First-principles data

Compound, Symmetry, Case, expt., Method, Remark, CBM effective mass [m0]
calcium carbodiimide (CaCN2), R-3m, under 2 GPa pressure, -, DFT (r2SCAN), -, 0.59
MgZn2S2Se, I-4m2, -, -, DFT-PBEsol, -, 0.17
TiPdGe, F-43m, -, -, DFT (LDA), -, 1.14
argutite (germanium(IV) oxide), -, -, -, PBE+D3, -, 0.22
dilithium cyanamide (Li2CN2), I4/mmm, under 9 GPa pressure, -, rSCAN, -, 0.66
β-carborundum, -, uniaxial strain ε = +2% along [110], "unstrained SiC (cubic, F-43m): electron mass = 0.345 m_e (average mass at X valley)", DFT-PBEsol, -, 0.30
ordered Sc0.75Al0.25N, I4/mmm, under biaxial strain of +1% in the (001) plane, -, DFT-PBEsol, doubtful: the gap is so narrow that the bands may be inverted, 0.22
rock-salt calcium monoselenide, Fm-3m, under 6 GPa pressure, -, DFT (r2SCAN), -, 0.36
zinc-blende gallium monophosphide, F-43m, -, "electron mass = 0.25 m_e (n-type, cyclotron mass, B along [100], pulsed-field cyclotron resonance)", WC, -, 0.30
ordered Na0.75Li0.25Br, Pm-3m, -, -, PW91, -, 0.33
AlH3, R-3c, at 20 GPa, -, LDA (VWN), -, 0.33
In2BP3, I-4m2, -, -, PBE+D3, doubtful: the gap is so narrow that the bands may be inverted, 0.28
luzonite Ga0.75Al0.25As, -, -, -, DFT-PBEsol, -, 0.05
GaAl3N4, I-42m, -, -, DFT-PBEsol, doubtful, 0.38
AlB2N3, I-4m2, "+1% (100) biaxial strain, out-of-plane dimension fixed", -, GLLB-SC, -, 0.46
CsZnPS4, I-4, -, -, DFT-PBEsol, -, 1.38
lithium niobite (LiNbO2), P63/mmc, under 16 GPa pressure, -, vdW-DF-cx, -, 1.51
InAl2PAs2, I-4m2, -, -, DFT-PBEsol, -, 0.11
hexagonal La2O2S, P-3m1, -, -, DFT-PBEsol, -, 0.93
LiBGeO4, I-4, +0.8% biaxial strain in the (001) plane, -, DFT-PBEsol, -, 0.58
wurtzite CdS, P63mc, -, electron mass = 0.2 m_e (300 K), DFT (r2SCAN), -, 0.15
ordered Ga0.5Al0.5N, P3m1, under biaxial strain of -2.4% in the (0001) plane, -, r2SCAN+D3(BJ), -, 0.26
w-BN, P63mc, -1.6% biaxial strain in the (11-20) plane, -, mBJ, -, 0.43
zinc-blende beryllium monosulfide, F-43m, -, -, DFT (r2SCAN), -, 0.36
SnZnS2, P-4m2, -, -, RPBE, -, 0.37
MgZn2O3, I4/mmm, -, -, DFT (LDA), -, 0.25
beta-strontium carbodiimide, -, under biaxial strain of +0.8% in the (0001) plane, -, DFT-PBEsol, -, 0.58
ordered Mg0.75Zn0.25O, Pm-3m, under biaxial strain of -3% in the (001) plane, -, DFT-PBE, -, 0.28
luzonite-type In0.25Ga0.75P, P-43m, -, -, DFT-PBEsol, -, 0.12
rock-salt SrSe, Fm-3m, -2.4% uniaxial strain along [110], -, DFT (LDA), doubtful, 0.34
carbon (C), Fd-3m, under biaxial strain of +2% in the (001) plane, "unstrained C (diamond, Fd-3m): electron mass = 0.386 m_e (single crystal, conductivity, time-resolved cyclotron resonance)", revPBE, -, 0.40
NaCl-type sodium iodide, -, -, -, PBEsol+D3, -, 0.26